{"compound": "Ba2Pd8As", "space_group": "No. 38", "method": "DFT (r2SCAN)", "Drude plasma energy ħΩ_p [eV]": 2.83, "rms Fermi velocity ⟨v_F²⟩^(1/2) [×10⁵ m/s]": 3.70, "figure of merit ρ0λ [×10⁻¹⁶ Ω m²]": 23.8, "min. plasma freq. [eV]": 1.69, "maximum plasma frequency [eV]": 3.43, "figure of merit ρλ along the optimal transport axis [×10⁻¹⁶ Ω m²]": 16.2}